Simulation summary

- Ca4PBr5 (space group C2/m), temperature: 300, bands: hse06, carriers: electrons, doping: 19: AMSET without the carriers' screening of phonons (r²SCAN's bands fitted to HSE06's, with spin-orbit coupling) electron mobility at 300 K (AMSET) 16 cm²/(V s), electron mobility μe at 300 K along the second-highest-mobility axis (AMSET) 20 cm²/(V s), relative contribution of polar optical phonons to electron scattering in the pure crystal at 300 K 97 %, inverse electron lifetime due to polar phonons in the impurity-free crystal at 300 K 189.6 per ps, AMSET carrier mobility at an n-type doping level of 10¹⁹ cm⁻³ and T = 300 K 12 cm²/(V s), electrical conductivity σ calculated with AMSET for 10¹⁹ cm⁻³ electron doping at 300 K 19 S/cm
- In4Sb2Se9 (space group P-3c1, no. 165): Boltzmann equation in r²SCAN r2SCAN BTE coherent share of κ_lat at 300 K 54.72 %, κL anisotropy (max/min) at 300 K from the r²SCAN phonon BTE 1.21, smallest eigenvalue of the κL tensor at 300 K (r2SCAN-BTE) 0.74 W m⁻¹ K⁻¹, ⟨Γ/ω⟩ (phonon BTE, r2SCAN, 300 K) 7.99 %, r2SCAN BTE lattice thermal conductivity at 300 K, averaged over x, y and z 0.79 W m⁻¹ K⁻¹
- Pu2Mo2C3 (space group C2/m, no. 12): Meep, on r²SCAN dense L/S contrast of the mask 95.1 %, best focus (BF) difference between two pitches on the photomask 6.4 nm
- olivine-type Mn2SiS4 (space group Pnma, no. 62): DFT (r2SCAN) maximum local moment m_max 4.34 μ_B, μ_0M_s 0.00 T, energetic preference for ferromagnetism over the lowest-lying alternative ordering -65 meV per magnetic atom
- Li2BiCo3O8 (space group P4332), no spin: r²SCAN+U ΔEf -1.45 eV/atom
- TiWB2 (space group Amm2, no. 38): DFT (r2SCAN) minimum over directions of the r2SCAN phonon-limited resistivity ρ at 300 K 10.93 μΩ·cm
- Mn2SnO4 (space group P4322): r²SCAN+U ΔEf -2.00 eV/atom
- ThTi2O6 (space group C2/m): BSE on r²SCAN linear dichroism in O K-edge XAS 2.85 Mb, Bethe-Salpeter exciton binding energy Eb of the first O 1s absorption peak 1.3 eV
- Ta6RhAu (space group Pm-3, no. 200): DFT (r2SCAN) minimum plasma frequency over all directions 3.18 eV, largest principal value of the plasma frequency tensor 3.18 eV, Drude plasma frequency for E ∥ a 3.18 eV, unscreened plasma frequency along b 3.18 eV, c-axis plasma frequency 3.18 eV, root mean square Fermi velocity 3.01 10⁵ m/s
- AlSe (space group P63/mmc), carriers: electrons, per-atom: 0.1: DFT-PBEsol superconducting transition temperature at a doping of 0.1 electrons per atom 5.5 K, Tc (anisotropic, 0.1 e⁻/atom doping) 5.6 K, electron-phonon coupling strength with 0.1 extra electrons per atom 0.75, ω_log at an electron doping of 0.1 e/atom 12.7 meV
- SrPd6Sn4 (space group P-6m2, no. 187), (10-12) face: r²SCAN+rVV10 surface formation energy 1.26 J m⁻²
- LaAg2Sb2 (space group Cmcm, no. 63): derived from Eliashberg theory (on r²SCAN's linear response, with PBEsol's spin-orbit correction) superconducting thermodynamic critical field Bc at T = 0 K 5 mT